At the ensemble Monte Carlo (on r2SCAN's valleys corrected by HSE06) level, ScIn<sub>3</sub>S<sub>6</sub> (scandium indium sulfide) [R3] shows a drop in electron drift velocity from its peak to its value at twice the peak field of 28 %, an electron peak velocity v<sub>peak</sub> of 1.026 10⁷ cm/s, an E-field to attain 90% of max. electron velocity of 120 kV/cm, an electron mobility parallel to the electric field (Monte Carlo) of 120 cm²/(V s), an electron peak-velocity field of 180 kV/cm and an average energy per electron in an electric field of 100 kV/cm of 0.073 eV.
According to r2SCAN, TlZnAsO<sub>4</sub> [P2<sub>1</sub>] has a total (electronic + ionic) dielectric constant of 13.